{"compound": "orthorhombic BaSrCdAs2", "space_group": "Cmc2_1", "system": "biaxially strained by -3% in the (001) plane", "method": "PET-OMat-S (machine-learned potential)", "volume [Å³ per atom]": 30}
{"compound": "BaSrPI", "space_group": "R3m", "method": "r²SCAN", "highest zone-centre vibration of the computed cell [cm⁻¹]": 227.5}
{"compound": "rhombohedral YAlO3", "space_group": "R32", "method": "mBJ", "theoretical band gap [eV]": 5.9}
{"compound": "monoclinic LaBiInS4Cl", "space_group": "Cm", "method": "r2SCAN+D3(BJ)-ATM", "remark": "doubtful: it includes the strain energy of another functional's geometry", "formation energy [eV per atom]": -1.4}
{"compound": "tetragonal PtGaAgZn", "space_group": "P4mm", "method": "HSE06", "lowest optical phonon at the zone centre (negative if imaginary) [cm⁻¹]": 47.68}
{"compound": "TiHf2", "space_group": "Cmmm", "method": "r²SCAN", "formation energy [eV per atom]": 0.2}
{"compound": "Ta2NbWRu2", "space_group": "Cmmm", "system": "+3% uniaxial strain along [001]", "method": "r²SCAN", "longest distance from Ru to its first shell of neighbours [Å]": 3.283, "mean transverse strain [%]": -0.974}
{"compound": "GaAsO4", "space_group": "I41/amd", "method": "PBEsol+D3", "theoretical band gap [eV]": 1.2}
{"compound": "Sr2IrH5", "space_group": "I4mm", "system": "+3.6% uniaxial strain along [001], other dimensions held", "method": "PBEsol", "theoretical band gap [eV]": 0.6}
{"compound": "trigonal GaAl5NAs5", "space_group": "P3m1", "method": "HSE06", "theoretical smallest direct gap [eV]": 0.559}
{"compound": "tetragonal KCuO", "space_group": "I4/mmm", "system": "biaxially strained by -3% in the (001) plane", "method": "DD-r2SCANH", "theoretical band gap [eV]": 3.9}
{"compound": "YAuO2", "space_group": "R-3m", "method": "HSE06+BSE", "refractive index at 589 nm with excitons": 2.615}